Relaxed structures from a DFT study of Pt(MeCp)Me3 adsorbed on bare rutile TiO2(110)

They can include metastable forms and reference structures, such as a clean host or a free molecule. Learned potentials proposed many of the starting structures, and made any amorphous part.

A slab (C9H28O78PtTi36), relaxed in r2SCAN+rVV10 with the first 54 atoms held:
152
Lattice="10.9719 0 0 3.3121 10.4601 0 0 0 31" pbc="T T F"
H 0.693 0.504 5
H 3.074 2.247 5
H 5.455 3.991 5
H 7.835 5.734 5
H 10.216 7.477 5
H 12.597 9.221 5
H 6.201 1.511 5.433
O 2.484 1.582 5.391
O 4.865 3.325 5.391
H 8.581 3.255 5.433
H 10.962 4.998 5.433
O 7.245 5.068 5.391
H 2.371 6.741 5.433
O 9.626 6.812 5.391
H 4.751 8.485 5.433
O 12.007 8.555 5.391
H 7.132 10.228 5.433
O 3.415 10.299 5.391
O 6.676 0.872 6.001
O 9.057 2.615 6.001
O 11.438 4.358 6.001
O 2.846 6.102 6.001
O 5.227 7.845 6.001
O 7.608 9.588 6.001
Ti 0 0 7.27
Ti 5.486 0 7.27
O 9.032 0.152 7.27
O 4.321 1.591 7.27
Ti 2.381 1.743 7.27
Ti 7.867 1.743 7.27
O 11.413 1.895 7.27
O 6.701 3.335 7.27
Ti 4.761 3.487 7.27
Ti 10.247 3.487 7.27
O 2.821 3.639 7.27
O 9.082 5.078 7.27
Ti 1.656 5.23 7.27
Ti 7.142 5.23 7.27
O 5.202 5.382 7.27
O 11.463 6.821 7.27
Ti 4.037 6.973 7.27
Ti 9.523 6.973 7.27
O 7.583 7.125 7.27
O 2.871 8.565 7.27
Ti 6.417 8.717 7.27
Ti 11.903 8.717 7.27
O 9.963 8.869 7.27
O 5.252 10.308 7.27
O 6.676 0.872 8.538
O 9.057 2.615 8.538
O 11.438 4.358 8.538
O 2.846 6.102 8.538
O 5.227 7.845 8.538
O 7.608 9.588 8.538
O 2.41 1.737 9.316
O 4.774 3.468 9.316
O 7.157 5.213 9.304
O 9.545 6.961 9.303
O 11.924 8.703 9.303
O 3.339 10.452 9.304
O 8.644 0.693 10.543
Ti 1.243 0.848 10.474
Ti 3.61 2.58 10.513
Ti 5.976 4.312 10.475
O 4.811 5.923 10.55
Ti 8.364 6.059 10.454
O 7.194 7.665 10.542
Ti 10.751 7.811 10.465
O 9.576 9.408 10.542
Ti 13.141 9.558 10.455
O 4.742 1.028 10.572
O 11.025 2.438 10.55
O 7.123 2.771 10.565
O 2.432 4.182 10.565
O 9.499 4.515 10.556
O 11.882 6.261 10.557
O 3.293 8.005 10.555
O 5.673 9.744 10.564
Ti 6.709 0.839 10.678
Ti 9.088 2.582 10.681
Ti 11.466 4.329 10.679
Ti 2.876 6.073 10.68
Ti 5.259 7.812 10.678
Ti 7.639 9.555 10.675
O 7.162 5.232 11.835
O 9.536 6.968 11.841
O 11.918 8.712 11.841
O 3.317 10.451 11.835
O 2.386 1.727 11.86
O 4.788 3.486 11.862
O 6.708 0.838 12.524
O 9.085 2.591 12.528
O 11.438 4.354 12.524
O 2.863 6.109 12.525
O 5.251 7.819 12.526
O 7.641 9.555 12.521
Ti 7.164 5.211 13.626
Ti 9.536 6.965 13.632
Ti 11.92 8.711 13.633
Ti 3.336 10.443 13.626
Ti 2.393 1.738 13.687
Ti 4.777 3.481 13.69
O 4.313 1.612 13.907
O 6.719 3.365 13.907
O 2.857 3.603 13.871
O 5.23 10.31 13.907
O 9.074 0.094 13.972
Ti 7.894 1.728 14.002
O 11.443 1.832 13.951
Ti 10.265 3.475 14.009
O 9.078 5.109 13.964
Ti 1.663 5.234 13.987
O 5.266 5.343 13.953
O 11.451 6.851 13.963
Ti 4.056 6.962 14.011
O 7.637 7.076 13.97
O 2.856 8.587 13.965
Ti 6.436 8.695 13.991
O 10.011 8.816 13.98
Ti 8.816 10.449 13.989
O 6.678 0.875 15.072
O 9.07 2.606 15.078
O 11.475 4.333 15.07
O 2.873 6.067 15.071
O 5.248 7.842 15.077
O 7.612 9.595 15.068
H 2.844 0.974 15.901
H 5.385 2.787 15.902
H 2.118 2.663 16.001
H 3.986 3.985 15.985
C 2.422 1.761 16.538
C 4.757 3.433 16.528
H 1.533 1.359 17.03
H 5.402 4.17 17.013
H 6.441 9.205 17.239
H 9.007 10.284 17.263
H 2.312 4.289 17.522
Pt 3.896 2.173 17.916
C 5.269 0.314 18.125
C 6.407 9.362 18.317
C 2.75 3.827 18.406
H 6.789 1.875 18.622
H 5.379 9.574 18.611
C 7.33 10.453 18.735
H 6.7 8.422 18.794
C 5.849 1.398 18.854
H 3.384 4.558 18.91
H 1.95 3.51 19.076
C 3.822 0.894 19.823
C 4.965 1.76 19.902
H 2.972 0.897 20.488
H 5.123 2.54 20.629

A slab (C9H28O78PtTi36), relaxed in r2SCAN+rVV10 with the first 54 atoms held:
152
Lattice="10.9719 0 0 3.3121 10.4601 0 0 0 31" pbc="T T F"
H 0.693 0.504 5
H 3.074 2.247 5
H 5.455 3.991 5
H 7.835 5.734 5
H 10.216 7.477 5
H 12.597 9.221 5
H 6.201 1.511 5.433
O 2.484 1.582 5.391
O 4.865 3.325 5.391
H 8.581 3.255 5.433
H 10.962 4.998 5.433
O 7.245 5.068 5.391
H 2.371 6.741 5.433
O 9.626 6.812 5.391
H 4.751 8.485 5.433
O 12.007 8.555 5.391
H 7.132 10.228 5.433
O 3.415 10.299 5.391
O 6.676 0.872 6.001
O 9.057 2.615 6.001
O 11.438 4.358 6.001
O 2.846 6.102 6.001
O 5.227 7.845 6.001
O 7.608 9.588 6.001
Ti 0 0 7.27
Ti 5.486 0 7.27
O 9.032 0.152 7.27
O 4.321 1.591 7.27
Ti 2.381 1.743 7.27
Ti 7.867 1.743 7.27
O 11.413 1.895 7.27
O 6.701 3.335 7.27
Ti 4.761 3.487 7.27
Ti 10.247 3.487 7.27
O 2.821 3.639 7.27
O 9.082 5.078 7.27
Ti 1.656 5.23 7.27
Ti 7.142 5.23 7.27
O 5.202 5.382 7.27
O 11.463 6.821 7.27
Ti 4.037 6.973 7.27
Ti 9.523 6.973 7.27
O 7.583 7.125 7.27
O 2.871 8.565 7.27
Ti 6.417 8.717 7.27
Ti 11.903 8.717 7.27
O 9.963 8.869 7.27
O 5.252 10.308 7.27
O 6.676 0.872 8.538
O 9.057 2.615 8.538
O 11.438 4.358 8.538
O 2.846 6.102 8.538
O 5.227 7.845 8.538
O 7.608 9.588 8.538
O 2.4 1.731 9.302
O 4.792 3.484 9.307
O 7.164 5.221 9.317
O 9.53 6.954 9.311
O 11.922 8.704 9.302
O 3.332 10.449 9.306
Ti 3.587 2.635 10.445
O 8.643 0.691 10.544
Ti 1.208 0.87 10.466
O 11.026 2.437 10.547
O 2.434 4.181 10.543
Ti 5.988 4.368 10.5
Ti 8.319 6.105 10.511
Ti 10.716 7.828 10.451
O 9.572 9.411 10.548
Ti 13.092 9.599 10.462
O 4.743 1.031 10.557
O 7.12 2.772 10.572
O 9.504 4.513 10.574
O 4.81 5.926 10.555
O 11.879 6.26 10.559
O 7.194 7.67 10.558
O 3.288 8.002 10.558
O 5.669 9.751 10.557
Ti 6.681 0.865 10.682
Ti 9.07 2.618 10.682
Ti 11.443 4.354 10.681
Ti 2.859 6.103 10.677
Ti 5.228 7.845 10.677
Ti 7.62 9.593 10.678
O 2.398 1.738 11.84
O 4.764 3.472 11.834
O 9.549 6.974 11.845
O 11.918 8.712 11.837
O 3.326 10.454 11.844
O 7.152 5.225 11.87
O 6.697 0.845 12.531
O 9.086 2.585 12.525
O 11.469 4.336 12.529
O 2.857 6.091 12.527
O 5.233 7.846 12.521
O 7.621 9.593 12.527
Ti 2.403 1.732 13.631
Ti 4.78 3.476 13.623
Ti 9.537 6.969 13.644
Ti 11.924 8.7 13.627
Ti 3.33 10.449 13.635
Ti 7.168 5.206 13.737
O 6.685 3.342 13.911
O 9.084 5.103 13.917
O 5.221 5.32 13.926
O 11.465 6.853 13.948
O 7.637 7.096 13.904
O 9.084 0.098 13.971
O 4.306 1.615 13.969
Ti 7.89 1.721 14.002
O 11.463 1.841 13.972
Ti 10.273 3.467 14
O 2.866 3.582 13.971
Ti 1.677 5.216 14.007
Ti 4.048 6.96 13.994
O 2.864 8.594 13.962
Ti 6.435 8.716 13.986
O 10.02 8.822 13.966
O 5.24 10.336 13.963
Ti 8.818 10.452 14.014
O 6.693 0.866 15.082
O 9.073 2.606 15.065
O 11.443 4.359 15.08
O 2.869 6.088 15.075
O 5.258 7.819 15.063
O 7.632 9.557 15.075
H 6.424 6.323 15.996
H 10.128 6.28 16.058
H 8.817 7.513 16.278
C 6.978 5.467 16.367
H 5.373 3.908 16.64
C 9.299 6.622 16.691
C 6.391 4.226 16.82
C 8.322 5.511 16.885
C 7.367 3.509 17.532
C 8.559 4.305 17.584
H 9.763 6.921 17.633
H 7.249 2.519 17.947
H 9.499 4.01 18.024
H 4.495 6.494 18.296
Pt 6.844 5.466 18.72
H 7.283 8.03 18.755
C 4.913 6.003 19.177
H 4.337 5.106 19.407
C 7.432 7.263 19.518
H 8.491 7.197 19.775
H 4.871 6.685 20.026
H 6.868 7.53 20.41
H 6.392 3.821 20.69
C 6.918 4.776 20.65
H 7.964 4.638 20.925
H 6.449 5.475 21.341

A slab (C9H28O78PtTi36), relaxed in r2SCAN+rVV10 with the first 54 atoms held:
152
Lattice="10.9719 0 0 3.3121 10.4601 0 0 0 31" pbc="T T F"
H 0.693 0.504 5
H 3.074 2.247 5
H 5.455 3.991 5
H 7.835 5.734 5
H 10.216 7.477 5
H 12.597 9.221 5
H 6.201 1.511 5.433
O 2.484 1.582 5.391
O 4.865 3.325 5.391
H 8.581 3.255 5.433
H 10.962 4.998 5.433
O 7.245 5.068 5.391
H 2.371 6.741 5.433
O 9.626 6.812 5.391
H 4.751 8.485 5.433
O 12.007 8.555 5.391
H 7.132 10.228 5.433
O 3.415 10.299 5.391
O 6.676 0.872 6.001
O 9.057 2.615 6.001
O 11.438 4.358 6.001
O 2.846 6.102 6.001
O 5.227 7.845 6.001
O 7.608 9.588 6.001
Ti 0 0 7.27
Ti 5.486 0 7.27
O 9.032 0.152 7.27
O 4.321 1.591 7.27
Ti 2.381 1.743 7.27
Ti 7.867 1.743 7.27
O 11.413 1.895 7.27
O 6.701 3.335 7.27
Ti 4.761 3.487 7.27
Ti 10.247 3.487 7.27
O 2.821 3.639 7.27
O 9.082 5.078 7.27
Ti 1.656 5.23 7.27
Ti 7.142 5.23 7.27
O 5.202 5.382 7.27
O 11.463 6.821 7.27
Ti 4.037 6.973 7.27
Ti 9.523 6.973 7.27
O 7.583 7.125 7.27
O 2.871 8.565 7.27
Ti 6.417 8.717 7.27
Ti 11.903 8.717 7.27
O 9.963 8.869 7.27
O 5.252 10.308 7.27
O 6.676 0.872 8.538
O 9.057 2.615 8.538
O 11.438 4.358 8.538
O 2.846 6.102 8.538
O 5.227 7.845 8.538
O 7.608 9.588 8.538
O 2.393 1.72 9.313
O 4.781 3.469 9.304
O 7.164 5.214 9.305
O 9.546 6.958 9.303
O 11.934 8.707 9.307
O 3.34 10.449 9.316
O 8.641 0.693 10.548
Ti 1.222 0.831 10.508
Ti 3.592 2.575 10.463
O 2.433 4.18 10.544
Ti 5.983 4.319 10.461
O 4.812 5.917 10.539
Ti 8.369 6.071 10.464
O 7.197 7.662 10.54
Ti 10.76 7.82 10.453
O 9.581 9.41 10.539
Ti 13.145 9.57 10.489
O 4.74 1.025 10.563
O 11.024 2.438 10.555
O 7.119 2.771 10.562
O 9.501 4.516 10.561
O 11.884 6.26 10.56
O 3.294 8 10.568
O 5.673 9.742 10.581
Ti 6.704 0.842 10.679
Ti 9.087 2.585 10.68
Ti 11.466 4.329 10.678
Ti 2.874 6.073 10.677
Ti 5.257 7.809 10.676
Ti 7.641 9.557 10.678
O 2.402 1.755 11.85
O 4.775 3.48 11.842
O 7.155 5.221 11.841
O 9.539 6.969 11.84
O 11.913 8.71 11.843
O 3.311 10.456 11.866
O 6.697 0.848 12.53
O 9.076 2.594 12.524
O 11.459 4.346 12.524
O 2.872 6.076 12.527
O 5.261 7.786 12.519
O 7.662 9.549 12.52
Ti 4.772 3.471 13.634
Ti 7.163 5.206 13.633
Ti 9.545 6.958 13.631
Ti 11.925 8.703 13.635
Ti 2.4 1.715 13.66
Ti 3.34 10.446 13.71
O 5.272 10.306 13.816
O 11.468 1.846 13.938
O 9.074 0.089 13.977
O 4.318 1.615 13.967
Ti 7.88 1.728 14
O 6.69 3.355 13.953
Ti 10.267 3.472 13.999
O 2.874 3.585 13.968
O 9.074 5.101 13.951
Ti 1.674 5.215 13.998
O 5.255 5.321 13.98
O 11.453 6.843 13.954
Ti 4.058 6.944 14.003
O 7.634 7.061 13.968
O 2.855 8.571 13.95
Ti 6.446 8.683 13.978
O 10.013 8.807 13.979
Ti 8.823 10.44 14.01
O 6.698 0.854 15.08
O 9.062 2.617 15.063
O 11.453 4.348 15.07
O 2.865 6.081 15.077
O 5.238 7.85 15.064
O 7.613 9.573 15.066
H 3.872 9.421 16.175
C 0.647 0.01 16.431
H 2.881 0.321 16.382
C 1.897 0.725 16.588
H 2.497 3.918 16.71
H 9.531 0.648 16.925
C 10.586 0.877 16.895
C 1.616 2.014 17.106
C 11.17 2.101 17.307
H 3.629 2.701 17.335
C 2.609 3.084 17.406
H 10.636 2.979 17.634
H 2.464 3.484 18.411
H 5.203 8.407 18.562
Pt 0.973 0.378 18.713
C 5.352 9.185 19.312
H 6.411 9.443 19.365
H 13.361 9.273 19.581
H 9.696 0.506 20.027
C 13.78 10.196 19.983
H 2.773 1.657 20.074
H 5.021 8.822 20.284
C 1.79 1.28 20.362
H 1.146 2.107 20.663
H 3.188 10.011 20.986
H 1.903 0.587 21.194

A slab (C9H28O78PtTi36), relaxed in r2SCAN+rVV10 with the first 54 atoms held:
152
Lattice="10.9719 0 0 3.3121 10.4601 0 0 0 31" pbc="T T F"
H 0.693 0.504 5
H 3.074 2.247 5
H 5.455 3.991 5
H 7.835 5.734 5
H 10.216 7.477 5
H 12.597 9.221 5
H 6.201 1.511 5.433
O 2.484 1.582 5.391
O 4.865 3.325 5.391
H 8.581 3.255 5.433
H 10.962 4.998 5.433
O 7.245 5.068 5.391
H 2.371 6.741 5.433
O 9.626 6.812 5.391
H 4.751 8.485 5.433
O 12.007 8.555 5.391
H 7.132 10.228 5.433
O 3.415 10.299 5.391
O 6.676 0.872 6.001
O 9.057 2.615 6.001
O 11.438 4.358 6.001
O 2.846 6.102 6.001
O 5.227 7.845 6.001
O 7.608 9.588 6.001
Ti 0 0 7.27
Ti 5.486 0 7.27
O 9.032 0.152 7.27
O 4.321 1.591 7.27
Ti 2.381 1.743 7.27
Ti 7.867 1.743 7.27
O 11.413 1.895 7.27
O 6.701 3.335 7.27
Ti 4.761 3.487 7.27
Ti 10.247 3.487 7.27
O 2.821 3.639 7.27
O 9.082 5.078 7.27
Ti 1.656 5.23 7.27
Ti 7.142 5.23 7.27
O 5.202 5.382 7.27
O 11.463 6.821 7.27
Ti 4.037 6.973 7.27
Ti 9.523 6.973 7.27
O 7.583 7.125 7.27
O 2.871 8.565 7.27
Ti 6.417 8.717 7.27
Ti 11.903 8.717 7.27
O 9.963 8.869 7.27
O 5.252 10.308 7.27
O 6.676 0.872 8.538
O 9.057 2.615 8.538
O 11.438 4.358 8.538
O 2.846 6.102 8.538
O 5.227 7.845 8.538
O 7.608 9.588 8.538
O 2.4 1.729 9.301
O 4.793 3.482 9.306
O 7.164 5.219 9.317
O 9.532 6.952 9.311
O 11.923 8.703 9.302
O 3.333 10.447 9.306
Ti 3.621 2.588 10.444
O 8.643 0.69 10.545
Ti 1.232 0.837 10.466
O 11.027 2.435 10.545
O 2.435 4.181 10.544
Ti 6.01 4.336 10.5
Ti 8.357 6.053 10.509
Ti 10.737 7.8 10.452
O 9.573 9.409 10.547
Ti 13.128 9.549 10.462
O 4.742 1.029 10.556
O 7.122 2.769 10.567
O 9.505 4.514 10.57
O 4.811 5.924 10.56
O 11.881 6.257 10.559
O 7.193 7.669 10.561
O 3.288 8.002 10.558
O 5.672 9.748 10.558
Ti 6.706 0.839 10.677
Ti 9.089 2.58 10.677
Ti 11.47 4.326 10.677
Ti 2.875 6.071 10.682
Ti 5.257 7.814 10.682
Ti 7.638 9.558 10.681
O 2.397 1.738 11.84
O 4.764 3.471 11.834
O 9.547 6.975 11.845
O 11.918 8.709 11.838
O 3.327 10.452 11.843
O 7.158 5.217 11.869
O 6.699 0.843 12.526
O 9.087 2.581 12.52
O 11.474 4.33 12.526
O 2.854 6.088 12.53
O 5.236 7.843 12.525
O 7.624 9.585 12.529
Ti 2.4 1.734 13.63
Ti 4.779 3.476 13.623
Ti 9.544 6.956 13.643
Ti 11.916 8.707 13.628
Ti 3.329 10.447 13.635
Ti 7.152 5.227 13.736
O 6.672 3.336 13.915
O 9.094 5.104 13.901
O 5.229 5.33 13.916
O 7.631 7.084 13.924
O 9.082 0.1 13.969
O 4.305 1.616 13.963
Ti 7.881 1.722 13.993
O 11.46 1.841 13.97
Ti 10.276 3.469 13.987
O 2.863 3.582 13.976
Ti 1.677 5.216 14.014
O 11.458 6.854 13.96
Ti 4.046 6.966 14.003
O 2.86 8.595 13.963
Ti 6.429 8.712 13.999
O 10.017 8.826 13.959
O 5.24 10.337 13.965
Ti 8.814 10.449 14.009
O 6.691 0.867 15.076
O 9.065 2.617 15.062
O 11.438 4.357 15.076
O 2.868 6.087 15.082
O 5.246 7.83 15.066
O 7.631 9.562 15.08
H 8.003 4.162 15.989
H 9.004 7.726 16.098
H 9.809 6.116 16.295
C 7.334 4.929 16.365
H 5.385 3.82 16.609
C 9.091 6.824 16.719
C 5.974 4.706 16.803
C 7.748 6.201 16.895
C 5.553 5.839 17.521
C 6.65 6.76 17.592
H 9.506 7.166 17.669
H 4.568 5.997 17.931
H 6.625 7.741 18.039
H 7.681 2.259 18.201
Pt 7.27 4.772 18.714
H 9.86 4.546 18.847
C 7.319 2.755 19.105
H 6.311 2.407 19.335
C 9.126 4.885 19.581
H 9.32 5.927 19.844
H 7.98 2.518 19.938
H 9.208 4.273 20.478
H 5.487 4.679 20.61
C 6.546 4.939 20.625
H 6.672 5.971 20.953
H 7.07 4.273 21.308
